Computed values

MoO(OH) adsorbed on Si-terminated tetragonal MoSi2(112); rev-vdW-DF2 (remark: some starts fell apart, so it may be short-lived); shortest Mo–Si bond length between adsorbate and surface 2.52 Å; shortest molybdenum-molybdenum bond from adsorbate to surface 3.22 Å; shortest O–Si bond length between adsorbate and surface 1.66 Å; longest Mo-O bond length in the adsorbate 1.98 Å; length of the O–H bond in the adsorbed state 0.97 Å